Computed values

crystal; symmetry; case; method; remark; result
triclinic LiMoS₂ (lithium molybdenum sulfide); P1̄, #2; conduction electrons; r2SCAN with spin–orbit coupling; The undoped crystal's own electrons and holes change the coefficient by 10 μV/K or more up to 10¹⁸ per cm³ at 900 K, and the second set's often at heavier doping and lower temperature too. Those values hang on the gap, and on giving electrons and holes the same relaxation time. r2SCAN usually makes a gap too narrow. HSE06 gives these bands a gap of 1.59 eV; "maximum PF/τ at 300 K 18 ×10¹⁰ W/(m K² s); maximum PF/τ at 600 K 28 ×10¹⁰ W/(m K² s); maximum PF/τ at 900 K 30 ×10¹⁰ W/(m K² s)"
calcium ferrite-type SrSc₂O₄; -; p-type carriers; r2SCAN with spin–orbit coupling; -; "S at carrier concentration 1e+18 cm⁻³ and T = 900 K 806 μV/K; S at carrier concentration 1e+19 cm⁻³ and T = 900 K 608 μV/K; S at carrier concentration 1e+20 cm⁻³ and T = 900 K 410 μV/K; S at carrier concentration 1e+21 cm⁻³ and T = 900 K 216 μV/K"
cubic Y₂Pt₂O₇ (yttrium platinum oxide); Fd3̄m, #227; conduction electrons; HSE06 with spin–orbit coupling; -; "maximum PF/τ at 300 K 7.9 ×10¹⁰ W/(m K² s); maximum PF/τ at 600 K 20 ×10¹⁰ W/(m K² s); maximum PF/τ at 900 K 31 ×10¹⁰ W/(m K² s)"
orthorhombic Gd₇LuO₁₂ (gadolinium lutetium oxide); I2₁2₁2₁, #24; -; r²SCAN; -; "Gd a-axis RMS displacement at 298 K 0.065 Å; RMS atomic displacement (Gd, b axis, 298 K) 0.065 Å; rms vibrational amplitude of gadolinium in the c direction at 298 K 0.065 Å; Lu a-axis RMS displacement at 298 K 0.063 Å; RMS atomic displacement (Lu, b axis, 298 K) 0.062 Å; rms vibrational amplitude of lutetium in the c direction at 298 K 0.063 Å"